First-principles data

formula, space group, system, method, remark, result, experiment
NaLiN2O6, R-3, "Ca(Li) center, 1/4 substitution", DFT (PBE), "doubtful: the moment doesn't fit the electron count, so bands are partly filled on this k-mesh", net spin magnetization integrated over the cell 0.777 Bohr magnetons; highest spin magnetic moment among all atomic sites 0.057 Bohr magnetons, -
beta-TaNO, P21/c, "(001) surface, 7.6 Å film", HSE06@PBE, -, calculated bandgap 3.15 eV, bulk TaNO (P21/c): band gap 2.5 eV
lanthanum yttriate, P3m1, "(11-20) slab, film thickness 5.7 Å", DFT (PBE), -, average nearest-neighbor distance ⟨dNN⟩ 2.195 Å; z_max − z_min of the slab's atomic positions 4.382 Å; minimum nearest-neighbour distance 2.071 Å, -
Li4AuCuSb2, R3m, "(11-20) slab, film thickness 6.8 Å", DFT (LDA), doubtful: it includes the strain energy of another functional's geometry, surface energy γ 0.77 J/m2, -